Computed values

Within r2SCAN, an O atom (bonded to 2 Ga and 1 Zn; to 1 In, 2 Ga and 1 Zn without the defect; 3.84 Å from the defect) at an O vacancy (charge +2; the missing O was bonded to 2 In, 1 Ga and 1 Zn; nearest metals Zn at 2.0 Å, In at 2.3 Å, In at 2.4 Å, Ga at 2.5 Å and Ga at 2.7 Å) in amorphous In-Ga-Zn oxide (In:Ga:Zn = 4:2:3) (remark: not checked against measurements; a learned potential made the glass; without the cell's charged background, about 0.2 eV higher per unit of positive charge; with the core hole its sign may differ) is found to have an O 1s BE shift (initial state only) vs. mean O BE of the defect-free film of 0.43 eV and an initial-state oxygen 1s core-electron binding energy minus that of the same atom without the defect of 0.40 eV. Within r2SCAN, an O atom (bonded to 4 Ga; 2.94 Å from the defect) at interstitial H (charge +1; as a hydroxyl; nearest metals Ga at 2.5 Å, Ga at 2.7 Å, Ga at 2.8 Å, Ga at 2.8 Å and Ga at 2.8 Å) in Ga$_2$O$_3$ with an amorphous structure (remark: not checked against measurements; a learned potential made the glass; without the cell's charged background, about 0.2 eV higher per unit of positive charge; with the core hole its sign may differ) is found to have an O 1s BE shift (initial state only) vs. mean O BE of the defect-free film of 0.33 eV and an initial-state oxygen 1s core-electron binding energy minus that of the same atom without the defect of 0.20 eV. An O atom (bonded to 3 In and 1 Zn; 3.86 Å from the defect) at interstitial H (charge -1; as H on metal; nearest metals Zn at 1.6 Å, Zn at 2.6 Å, Ga at 2.7 Å, Zn at 3.1 Å and In at 3.1 Å) in reduced-density amorphous InGaZnO$_4$ (ρ = 5.24 g cm⁻³) was studied in r2SCAN (remark: not checked against measurements; a learned potential made the glass; usually not the lowest form at this charge; without the cell's charged background, about 0.2 eV higher per unit of positive charge; with the core hole its sign may differ), where its O 1s BE shift (initial state only) vs. mean O BE of the defect-free film equals 0.29 eV and its initial-state oxygen 1s core-electron binding energy minus that of the same atom without the defect equals 0.02 eV. An O atom (bonded to 1 In and 2 Ga; 3.27 Å from the defect) at interstitial H (charge +1; as a hydroxyl; nearest metals Ga at 2.5 Å, Ga at 2.5 Å, Ga at 2.7 Å, Ga at 3.3 Å and Ga at 3.5 Å) in amorphous indium-gallium oxide (1:2 In:Ga) was studied in r2SCAN (remark: not checked against measurements; a learned potential made the glass; without the cell's charged background, about 0.2 eV higher per unit of positive charge; with the core hole its sign may differ), where its O 1s BE shift (initial state only) vs. mean O BE of the defect-free film equals -0.09 eV and its initial-state oxygen 1s core-electron binding energy minus that of the same atom without the defect equals 0.11 eV. An O atom (neighbours Zn at 1.86 Å (which has 3 O), Ga at 1.87 Å (4 O), Ga at 1.97 Å (4 O); 2.21 Å from the defect) at an O vacancy (charge +2; the missing O was bonded to 1 Ga and 3 Zn; nearest metals Ga at 2.1 Å, Zn at 2.2 Å, Zn at 2.4 Å, Zn at 3.1 Å and Zn at 3.1 Å) in amorphous gallium-zinc oxide (1:2 Ga:Zn) was studied in r2SCAN (remark: not checked against measurements; a learned potential made the glass; without the cell's charged background, about 0.2 eV higher per unit of positive charge; with the core hole its sign may differ), where its O 1s BE shift (initial state only) vs. mean O BE of the defect-free film equals 0.67 eV and its initial-state oxygen 1s core-electron binding energy minus that of the same atom without the defect equals 0.81 eV. An O atom (bonded to 1 In, 1 Ga and 1 Zn; to 1 In, 1 Ga and 2 Zn without the defect; 3.93 Å from the defect) at an O vacancy holding two H (charge 0; as two H on metals; the missing O was bonded to 4 In; nearest metals In at 1.9 Å, In at 2.4 Å, In at 2.6 Å, In at 3.5 Å and In at 3.6 Å) in amorphous 2:1:1 indium-gallium-zinc oxide was studied in r2SCAN (remark: not checked against measurements; a learned potential made the glass; includes a lasting rearrangement of the glass; with the core hole its sign may differ), where its O 1s BE shift (initial state only) vs. mean O BE of the defect-free film equals 0.21 eV and its initial-state oxygen 1s core-electron binding energy minus that of the same atom without the defect equals -0.11 eV. An O atom (neighbours Zn at 1.94 Å (which has 4 O), Zn at 2.10 Å (5 O), In at 2.18 Å (5 O), In at 2.30 Å (6 O)) in amorphous In-Ga-Zn oxide (In:Ga:Zn = 1:1:2) (defect-free, quenched sample 3) was studied in r2SCAN (remark: not checked against measurements; a learned potential made the glass), where its O 1s BE shift (initial state only) vs. mean O BE of the defect-free film equals 0.07 eV. An O atom (bonded to 4 In; 3.25 Å from the defect) at interstitial H (charge +1; as a hydroxyl; nearest metals In at 2.6 Å, In at 2.6 Å, In at 3.0 Å, In at 3.1 Å and In at 3.2 Å) in amorphous In-Ga-Zn oxide (In:Ga:Zn = 10:1:1) was studied in r2SCAN (remark: not checked against measurements; a learned potential made the glass; includes a lasting rearrangement of the glass; without the cell's charged background, about 0.2 eV higher per unit of positive charge; with the core hole its sign may differ), where its O 1s BE shift (initial state only) vs. mean O BE of the defect-free film equals 0.09 eV and its initial-state oxygen 1s core-electron binding energy minus that of the same atom without the defect equals 0.24 eV.